DFT results

an isolated pair of neutral Co and Ir atoms, lowest electronic state found, the interaction energy over the bare nuclei's repulsion by scalar-relativistic r2SCAN (remark: not checked against measurements; r2SCAN's free Co atom has a configuration that isn't the lowest in CCSD(T); lacks spin-orbit coupling, which matters here) => screening function at an interatomic distance of 1 Å 0.00465, screening function at an interatomic distance of 1.1 Å 0.00303, screening function at an interatomic distance of 1.2 Å 0.00195, screening function at an interatomic distance of 1.3 Å 0.00123, screening function at an interatomic distance of 1.4 Å 0.000742, screening function at an interatomic distance of 1.5 Å 0.000405